Computed values

Task: estimate the LAK on r²SCAN geometries result for an H atom (neighbours Zn at 1.64 Å (which has 3 O), Zn at 1.73 Å (4 O); nearest O at 2.68 and 2.73 Å) at an O vacancy holding one H (charge 0; as H on metal; the missing O was bonded to 4 Zn; nearest metals Zn at 1.5 Å, Zn at 2.3 Å, Zn at 2.9 Å, Zn at 3.1 Å and Zn at 3.2 Å) in amorphous InGaZnO_x (In/Ga/Zn molar ratio 1/1/4) (remark: not checked against measurements; a learned potential made the glass; it may ionize in a larger cell; this form is never the stable one in HSE06).
Answer: ¹H isotropic hyperfine coupling constant 22.4 MHz, A_min(¹H) (hyperfine principal value of smallest magnitude) 20.8 MHz, ¹H HFCC (intermediate-magnitude principal component) 21.2 MHz and largest-magnitude eigenvalue of the ¹H hyperfine matrix 25.3 MHz